DFT results

Dissolved Pd in NbN (P-6m2) (rich limits set by the pure elements or spontaneous vacancies, ignoring other compounds) was studied in PBEsol on r2SCAN geometries (remark: the same calculation in r2SCAN missed its lab check; this route is in doubt), where its Nb-rich equilibrium activation enthalpy of diffusion via V_N, with its most stable site as the zero of energy equals 7.00 eV and its equilibrium activation energy Q for diffusion via N vacancies in the N-rich limit, measured from its lowest-energy site equals 14.99 eV.

Sn impurity in TaN (P-6m2) (rich limits from the elemental reference phases or the onset of spontaneous vacancy formation, neglecting secondary compound phases) was studied in PBEsol on r2SCAN geometries (remark: the same calculation in r2SCAN missed its lab check; may not be converged with the cell's size; this route is in doubt), where its Ta-rich equilibrium activation enthalpy of diffusion via V_N, with its most stable site as the zero of energy equals 10.46 eV and its equilibrium activation energy Q for diffusion via N vacancies in the N-rich limit, measured from its lowest-energy site equals 18.47 eV.